Formula, System, Functional, Remark, Ga 2p3/2 binding energy shift relative to the substrate peak [eV], Ga 2p3/2 initial-state shift vs. the substrate line [eV], Final-state term of ΔE_B(Ga 2p3/2) relative to the substrate peak [eV]
clean surface of InGaZnO4 in the amorphous phase, "surface Ga atom (bonded to 3 O, and to N of the adsorbate; 1.9 Å below the adsorbate-free surface's top heavy atom) beside intact adsorbed Ta(NMe2)5, at a coverage of 0.86/nm²", r²SCAN ΔSCF on r²SCAN+rVV10 geometries, "its lab check passed, but had no case like this; one small patch, and a learned potential made the glass; partly dissociated, with a bond stretched by over 18%; at best metastable, as a reacted form is lower; a bond of the surface opens", -0.19, -0.14, -0.05